Calculated properties

r2SCAN+rVV10 predicts that Ca4SiN [Cmcm] has a layer work function of 2.81 eV, a layer net moment of 0.98 μB per formula unit, a layer thickness between outermost nuclei of 6.48 Å, a layer spacing in the crystal of 9.27 Å and a shortest contact between layers of 3.71 Å.
r2SCAN+rVV10 predicts that CuMnP$_{2}$Se$_{6}$ [C2, #5] has a layer work function of 5.48 eV, a layer net moment of 4 μB per formula unit, a layer thickness between outermost nuclei of 3.47 Å, a layer spacing in the crystal of 6.68 Å and a shortest contact between layers of 3.89 Å.
r2SCAN+rVV10 gives SnIrTe$_{4}$ [C2/m, #12] a layer work function of 5.24 eV, a layer thickness between outermost nuclei of 3.38 Å, a layer spacing in the crystal of 5.66 Å and a shortest contact between layers of 3.39 Å.
r2SCAN+rVV10 gives Ni$_{2}$CoSe$_{6}$ [C2/m, #12] a layer work function of 5.51 eV, a layer thickness between outermost nuclei of 2.64 Å, a layer spacing in the crystal of 5.35 Å and a shortest contact between layers of 3.14 Å.